Task: estimate the HSE06 on r2SCAN geometries result for a Ga atom (neighbours O at 1.82, 1.84 and 1.90 Å; nearest metal In at 3.11 Å; 1.85 Å from the defect) with the most spin in its sphere at an O vacancy (charge +1; the missing O was bonded to 2 In and 1 Ga; nearest metals Ga at 1.9 Å, In at 2.1 Å, In at 3.0 Å, Ga at 3.7 Å and Ga at 3.7 Å) in amorphous InGaZnO₄ (remark: a learned potential made the glass; it may ionize in a larger cell; this form is never the stable one in HSE06).
Answer: s-channel spin population in the atom's projector augmented-wave sphere 0.107 electrons, p-electron spin moment of the atom within its PAW sphere 0.090 electrons and d-projected spin population within the atomic PAW sphere 0.008 electrons